{"compound": "Ti at the Σ5 (001) twist grain boundary in fcc Cu", "system": "substituting for Cu, 3.13 solute atoms per nm²", "method": "LDA + Landauer transport", "remark": "the same calculation in r2SCAN missed its lab check on pure metals' clean boundaries; what a magnetic solute adds depends strongly on the functional; the functionals differ on the solute's moment; may not be converged; its magnetic state is unsure", "specific resistance added to the clean boundary's [fΩ m²]": 0.558, "specific resistance [fΩ m²]": 0.718, "mean electron reflection probability [%]": 44.3, "Landauer conductance per area [×10¹⁵ S/m²]": 0.6177}
{"compound": "Zn substituting for Ni at the Σ9 (221)[1-10] symmetric tilt grain boundary in CsCl-type NiAl", "system": "1.35 solute atoms per nm²", "method": "r2SCAN + Landauer transport", "remark": "this method missed its lab check on pure metals' clean boundaries; a lower structure may exist; may not be converged", "specific resistance added to the clean boundary's [fΩ m²]": -0.060, "specific resistance [fΩ m²]": 1.05, "mean electron reflection probability [%]": 52.6, "Landauer conductance per area [×10¹⁵ S/m²]": 0.5016}
{"compound": "Mg-doped Σ9 (114)[1-10] symmetric tilt grain boundary in fcc Ir", "system": "substitutional solute on the Ir site, 0.8 atoms nm⁻²", "method": "PBEsol + Landauer transport", "remark": "the same calculation in r2SCAN missed its lab check on pure metals' clean boundaries; a lower structure may exist; may not be converged", "specific resistance added to the clean boundary's [fΩ m²]": 0.035, "specific resistance [fΩ m²]": 0.578, "mean electron reflection probability [%]": 54.4, "Landauer conductance per area [×10¹⁵ S/m²]": 0.9404}
{"compound": "P at the Σ3 (112)[1-10] symmetric tilt grain boundary (coherent twin) in bcc W", "system": "substituting for W, 1.36 solute atoms per nm²", "method": "PBEsol + Landauer transport", "remark": "the same calculation in r2SCAN missed its lab check on pure metals' clean boundaries; the functionals differ widely on the added resistance; may not be converged", "specific resistance added to the clean boundary's [fΩ m²]": 0.167, "specific resistance [fΩ m²]": 1.13, "mean electron reflection probability [%]": 51.0, "Landauer conductance per area [×10¹⁵ S/m²]": 0.4514}
{"compound": "Co substituting for Al at the Σ11 (113)[1-10] symmetric tilt grain boundary of L1₂ Al3Sc", "system": "with 0.9 solute atoms per square nanometre", "method": "PBEsol + Landauer transport", "remark": "the same calculation in r2SCAN missed its lab check on pure metals' clean boundaries; the solute hardly binds there; the solute's site lies off the boundary plane; what a magnetic solute adds depends strongly on the functional; the functionals differ on the solute's moment; may not be converged; its magnetic state is unsure", "specific resistance added to the clean boundary's [fΩ m²]": 0.11, "specific resistance [fΩ m²]": 1.83, "mean electron reflection probability [%]": 51.2, "Landauer conductance per area [×10¹⁵ S/m²]": 0.2803}
{"compound": "P substituting for Al at the Σ7 (321)[-111] symmetric tilt grain boundary in CsCl-type RuAl", "system": "3.0 solute atoms per nm²", "method": "LAK + Landauer transport", "remark": "the same calculation in r2SCAN missed its lab check on pure metals' clean boundaries; may not be converged", "specific resistance added to the clean boundary's [fΩ m²]": -0.12, "specific resistance [fΩ m²]": 1.06, "mean electron reflection probability [%]": 59.2, "Landauer conductance per area [×10¹⁵ S/m²]": 0.5570}
{"compound": "Cu substituting for Si at the (101) twin boundary in MnP-type NiSi", "system": "1.98 solute atoms per nm²", "method": "r2SCAN + Landauer transport", "remark": "this method missed its lab check on pure metals' clean boundaries; a lower structure may exist; may not be converged", "specific resistance added to the clean boundary's [fΩ m²]": 0.73, "specific resistance [fΩ m²]": 2.41, "mean electron reflection probability [%]": 60.1, "Landauer conductance per area [×10¹⁵ S/m²]": 0.2494}
{"compound": "H-decorated Σ3(112)/[1-10] STGB in fcc-Al", "system": "interstitial solute, 5.12×10¹⁴ atoms/cm²", "method": "LAK + Landauer transport", "remark": "the same calculation in r2SCAN missed its lab check on pure metals' clean boundaries; the solute changed the boundary's structure; may not be converged", "specific resistance added to the clean boundary's [fΩ m²]": 0.104, "specific resistance [fΩ m²]": 0.454, "mean electron reflection probability [%]": 38.6, "Landauer conductance per area [×10¹⁵ S/m²]": 0.8504}
{"compound": "C54 TiSi2 (101) twin boundary with interstitial carbon", "system": "2.49 nm⁻² solute, setting a < b < c", "method": "LAK + Landauer transport", "remark": "the same calculation in r2SCAN missed its lab check on pure metals' clean boundaries; may not be converged", "specific resistance added to the clean boundary's [fΩ m²]": 0.426, "specific resistance [fΩ m²]": 1.39, "mean electron reflection probability [%]": 47.4, "Landauer conductance per area [×10¹⁵ S/m²]": 0.3406}
{"compound": "Sn-doped Σ9 (114)[1-10] symmetric tilt grain boundary in fcc Rh", "system": "substitutional solute on the Rh site, 3.26 atoms nm⁻²", "method": "LAK + Landauer transport", "remark": "the same calculation in r2SCAN missed its lab check on pure metals' clean boundaries; may not be converged", "specific resistance added to the clean boundary's [fΩ m²]": 0.168, "specific resistance [fΩ m²]": 0.568, "mean electron reflection probability [%]": 57.6, "Landauer conductance per area [×10¹⁵ S/m²]": 1.014}
{"compound": "Sn at the Σ9 (221)[1-10] symmetric tilt grain boundary in bcc Mo", "system": "substituting for Mo, 1.12 solute atoms per nm²", "method": "LAK + Landauer transport", "remark": "the same calculation in r2SCAN missed its lab check on pure metals' clean boundaries; may not be converged", "specific resistance added to the clean boundary's [fΩ m²]": -0.024, "specific resistance [fΩ m²]": 0.921, "mean electron reflection probability [%]": 51.5, "Landauer conductance per area [×10¹⁵ S/m²]": 0.5589}
{"compound": "Mg in the core of a Σ7 (0001) twist GB in hexagonal close-packed Ru", "system": "substitutional solute on the Ru site, 0.75 atoms nm⁻²", "method": "r2SCAN + Landauer transport", "remark": "this method missed its lab check on pure metals' clean boundaries; may not be converged", "specific resistance added to the clean boundary's [fΩ m²]": 0.054, "specific resistance [fΩ m²]": 0.681, "mean electron reflection probability [%]": 53.4, "Landauer conductance per area [×10¹⁵ S/m²]": 0.7849}